LiMg2Pt in Fm-3m by r2SCAN meta-GGA → computed band gap Eg 0.0 eV
Zr3SiO8 in I-42m by r2SCAN meta-GGA → computed band gap Eg 4.5 eV
CdFe₁₆Ge₇O₃₂ in P4̄3m, no. 215 by r2SCAN+U → computed band gap Eg 0.0 eV
Ca2Zr3Ge4 in Pnma by r2SCAN meta-GGA → computed band gap Eg 0.0 eV
CsNbTeO₆ in Imma, no. 74 by r2SCAN meta-GGA → computed band gap Eg 3.0 eV
In₄TeSe₃ in R3m, no. 160 by G0W0 with spin-orbit coupling → computed band gap Eg 1.3 eV
Zn₁₆TlGe₈Si₈As₃₁ in P1, no. 1 by r2SCANh → computed band gap Eg 0.6 eV
Mg₅PdCd₄Si₁₀P₂₀ in I4̄, no. 82 by HSE06 hybrid DFT → computed band gap Eg 1.1 eV